Crystal & Symmetry & System & Functional & Shortest Mg···Mg pair distance d_min [Å] \\
\hline
Na9Li6Mg & Pm-3m & dopants far apart & DFT-PBEsol & 7.767 \\